| Compound | Space group | System | Theory | Remark | Result |
|---|---|---|---|---|---|
| Zr6ON | R32 | S_i | r²SCAN | - | binding energy (BE) of one additional S atom 2.86 eV; relaxation volume of one S interstitial 13.1 Å³; change in total magnetic moment of the cell on adding one S atom 0.00 μ_B |
| Sc3SbTe2 | Immm | S_i | r2SCAN+rVV10 | - | binding energy (BE) of one additional S atom 0.06 eV; relaxation volume of one S interstitial 34.2 Å³; change in total magnetic moment of the cell on adding one S atom 0.00 μ_B |
| Ag3Pd6Te | P2_1/m | S_i | r²SCAN | - | binding energy (BE) of one additional S atom -0.61 eV; relaxation volume of one S interstitial 23.4 Å³; change in total magnetic moment of the cell on adding one S atom 0.00 μ_B |
| V5Si3 | I4/mcm | interstitial S | r²SCAN | - | binding energy (BE) of one additional S atom -2.15 eV; relaxation volume of one S interstitial 14.9 Å³; change in total magnetic moment of the cell on adding one S atom 0.00 μ_B |
| BeHg4Se5 | I-4 | S_i | r2SCAN+rVV10 | - | binding energy (BE) of one additional S atom -1.02 eV; relaxation volume of one S interstitial 18.2 Å³; change in total magnetic moment of the cell on adding one S atom 0.00 μ_B |
| ZrSc2N3 | Immm | S_i | r²SCAN | with one N atom pushed out of its site, with the framework broken | binding energy (BE) of one additional S atom -5.14 eV |
| Hf7Ca2O16 | R-3 | S_i | r²SCAN | - | binding energy (BE) of one additional S atom -3.58 eV; relaxation volume of one S interstitial 18.2 Å³; change in total magnetic moment of the cell on adding one S atom 0.00 μ_B |
| FeScB4 | Pbam | S_i | r²SCAN | - | binding energy (BE) of one additional S atom -6.25 eV; relaxation volume of one S interstitial 17.2 Å³; change in total magnetic moment of the cell on adding one S atom 2.2 μ_B |
| HfBa4O6 | R-3c | S_i | r²SCAN | - | binding energy (BE) of one additional S atom -1.07 eV; relaxation volume of one S interstitial 26.9 Å³; change in total magnetic moment of the cell on adding one S atom 0.00 μ_B |
| Zn15Ir | P-6m2 | S_i | r²SCAN | for that concentration alone, with the framework broken | binding energy (BE) of one additional S atom -0.59 eV |
| Zr2V2C3 | C2/m | interstitial S | r²SCAN | - | binding energy (BE) of one additional S atom 0.08 eV; relaxation volume of one S interstitial 13.0 Å³; change in total magnetic moment of the cell on adding one S atom 0.00 μ_B |
| monoclinic Ga2S3 | Cc | interstitial S | r²SCAN | - | binding energy (BE) of one additional S atom -1.46 eV; relaxation volume of one S interstitial 28.5 Å³; change in total magnetic moment of the cell on adding one S atom 0.00 μ_B |
| Fe3Pd | Fm-3m | interstitial S | r²SCAN | - | binding energy (BE) of one additional S atom -2.14 eV; relaxation volume of one S interstitial 20.4 Å³; change in total magnetic moment of the cell on adding one S atom -1.46 μ_B |
| Cu5Mg | R32 | S_i | r²SCAN | sensitive to the k-mesh, with the framework broken | binding energy (BE) of one additional S atom -0.65 eV |
| SrMg8Ga4 | I4/mmm | interstitial S | r²SCAN | - | binding energy (BE) of one additional S atom 2.29 eV; relaxation volume of one S interstitial 22.3 Å³; change in total magnetic moment of the cell on adding one S atom 0.00 μ_B |
| Pt6TaY | P4/mmm | S_i | r²SCAN | - | binding energy (BE) of one additional S atom -3.26 eV; relaxation volume of one S interstitial 25.4 Å³; change in total magnetic moment of the cell on adding one S atom 0.00 μ_B |
| IrSi64 | R-3m | S_i | r²SCAN | with the framework broken | binding energy (BE) of one additional S atom -0.91 eV |
| Cd2Hg2MgTe5 | I-4m2 | S_i | r2SCAN+rVV10 | - | binding energy (BE) of one additional S atom -0.54 eV; relaxation volume of one S interstitial 18.9 Å³; change in total magnetic moment of the cell on adding one S atom 0.00 μ_B |
| Pt3Ni2 | P-1 | S_i | r²SCAN | - | binding energy (BE) of one additional S atom -1.59 eV; relaxation volume of one S interstitial 15.3 Å³; change in total magnetic moment of the cell on adding one S atom -2.88 μ_B |
| Ni4B3 | Pnma | S_i | r²SCAN | with one B atom pushed out of its site, with the framework broken | binding energy (BE) of one additional S atom -3.79 eV |
| Mo3Si4 | I4/mmm | S_i | r²SCAN | with the framework broken | binding energy (BE) of one additional S atom -4.22 eV |
| PtBaSi2 | Pmmn | S_i | r²SCAN | - | binding energy (BE) of one additional S atom 0.30 eV; relaxation volume of one S interstitial 29.5 Å³; change in total magnetic moment of the cell on adding one S atom 0.00 μ_B |